When Mg on Zr's site next to Ta on Zr's site in monoclinic ZrO2 (P21/c) (charge 0, spin 1/2, about C1 symmetry, nucleus: Zr with 7 O at 2.03 to 2.27 Å, 2.2 Å from the atom with the most spin) is calculated with HSE06 (remark: this charge is never the stable one; the isotropic part is numerically unsure by about 3 MHz; the isotropic part lacks core polarization), the ⁹¹Zr isotropic hyperfine coupling constant is 11.1 MHz.